ordered Na0.25Li0.75H [Pmmm] by DFT-LDA => atomic volume 9.0 Å³ per atom
W3MoS7Te, sheet, +1.2% biaxial strain in its plane by r2SCAN meta-GGA => electron effective mass m* 0.34 m₀
AsPN2Cl4 [Cm] by r2SCAN+D4 => calculated minimum direct band gap 3.436 eV
MnFeCo6 [P4/mmm] by MACE-MPA-0 (machine-learned potential) => c44 112.8 GPa, polycrystalline Poisson's ratio ν (Hill average) 0.307, polycrystalline longitudinal sound velocity 5.176 km s⁻¹, polycrystalline transverse sound velocity 2.730 km s⁻¹, θ_D from the mean sound velocity 405.5 K